Calculated properties

DFT-PBEsol run on GeHfN8SiSn3 (Pm, no. 6) (remark: doubtful: the cell and its end members may not have kept one structure) finished: energy of mixing ΔE_mix (reference states: Sn3GeSi2N8 and Sn3GeHf2N8, both in space group Pm) = -9.401 meV per atom